{"compound": "Si(100)-(2×1), with one H on each dimer atom, then modified (H replaced by I: 5.1 per nm²)", "system": "recoil ejection of I from the surface, kick along the outward normal to the I atom, which has 1 I-Si bond to the surface and is outermost, 1.18 nm² cell at 0 K", "method": "r²SCAN", "I–Si internuclear separation for the bond holding it to the surface before the recoil is applied [Å]": 2.45, "Bader charge on the kicked I atom before the kick [e]": -0.50}